First-principles data

Q: What does PBEsol give for the (101̄0) face of RbZnBr₃ in P6₃/mmc, No. 194 (12.7 Å thick)?
A: The mean nearest-neighbor separation is 2.775 Å, the distance between the top and bottom atomic planes of the slab is 10.48 Å and the closest atom–atom distance is 2.556 Å.

Q: What does LDA give for Ni substituting for Mn in FeMn in Pm-3m (25% Ni)?
A: The near-Fermi-level density of states (DOS, window half-width ≈ 0.4 eV) is 1.772 states/eV per atom, the near-EF spin polarization is 25.47 %, the net μ_spin per cell is 10.94 μB and the maximum atom-resolved spin moment is 1.612 μB.

Task: estimate the PBEsol result for the (010) face of TiO₂ in Pnma, No. 62 (3.8 Å thick) (remark: doubtful: it includes the strain energy of another functional's geometry).
Answer: surface energy σ 0.37 J m-2
In the lab, TiO2 (rutile, P42/mnm) shows a mean surface energy of 2.2 J/m² (anhydrous surface).

Task: estimate the PBE result for the (112̄0) face of Al₃SbAs₂ in P3m1, No. 156 (8.3 Å thick).
Answer: theoretical band gap Eg 0.93 eV

Task: estimate the PBE result for GaAlNP in R3m, No. 160 (remark: without LO-TO splitting).
Answer: highest-frequency Γ mode without LO–TO splitting 654 cm-1

Q: What does r2SCAN give for a neutral Al interstitial in Ga3Al3N5P in P3m1 (36-atom cell)?
A: The near-Fermi-level density of states (DOS, window half-width ≈ 0.4 eV) is 0.081 states/eV per atom.

Q: What does LAK give for O substituting for N in HfWN2 in P-6m2 (5.56% O)?
A: The near-Fermi-level density of states (DOS, window half-width ≈ 0.4 eV) is 0.203 states/eV per atom.

Task: estimate the PBE result for the (112̄0) face of CaGeSi in R3m, No. 160 (3.9 Å thick) (remark: doubtful: the gap is so narrow that the bands may be crossed or inverted).
Answer: theoretical Eg^dir 0.515 eV